{"formula": "In3AlGa2P3As3", "sg": "No. 157", "case": "+1% biaxial strain in the (0001) plane, other dimensions held", "xc": "PBE+D3(BJ)", "calculated E_gap [eV]": 0.0}
{"formula": "ordered Sr0.5Ca0.5HfO3", "sg": "No. 65", "xc": "PBE+U", "calculated E_gap [eV]": 3.7}
{"formula": "ordered Mg0.25Cd0.25Zn0.5Te", "sg": "No. 156", "xc": "HSE06@PBE", "calculated E_gap [eV]": 1.8}
{"formula": "tetragonal PbTiO3", "sg": "P4mm", "xc": "DFT-LDA", "calculated E_gap [eV]": 1.7}
{"formula": "Mg5ZnO6", "sg": "No. 157", "case": "+3% biaxial strain in the (10-10) plane", "xc": "HSE06@PBE", "calculated E_gap [eV]": 4.6}
{"formula": "ordered KTa0.5Nb0.5O3", "sg": "No. 99", "case": "+1.5% uniaxial strain along [100], other dimensions held", "xc": "GLLB-SC", "calculated E_gap [eV]": 3.6, "measured": "unstrained KTa0.5Nb0.5O3 (alloy): band gap 3.6 eV"}
{"formula": "CuCl", "sg": "Fm-3m", "xc": "PBE0", "calculated E_gap [eV]": 2.2, "measured": "CuCl (phase not stated): band gap 3.43 eV (4.2 K)"}
{"formula": "cubic STO", "sg": "No. 221", "case": "at 4.5 GPa", "xc": "PBEsol0", "calculated E_gap [eV]": 4.0, "measured": "SrTiO3 (perovskite, Pm-3m) at ambient pressure: band gap 3.25 eV (indirect)"}
{"formula": "tungsten trisulphide", "sg": "No. 130", "case": "at 1.5 GPa", "xc": "HSE", "calculated E_gap [eV]": 1.2}
{"formula": "ordered YIn0.5Ga0.5S3", "sg": "No. 187", "xc": "HSE06@PBE", "calculated E_gap [eV]": 1.3}
{"formula": "Ti3SnS8", "case": "sheet", "xc": "optB86b-vdW", "calculated E_gap [eV]": 0.0}
{"formula": "Ag2SnCl6", "sg": "No. 225", "xc": "HSE06@PBE", "calculated E_gap [eV]": 2.9}